{"formula": "LiMgN", "sg": "P42/mmc", "case": "(101) surface, 5.8 Å slab", "xc": "PET-OMat-S+D3(BJ) (machine-learned potential)", "E_surf [J m⁻²]": 1.12}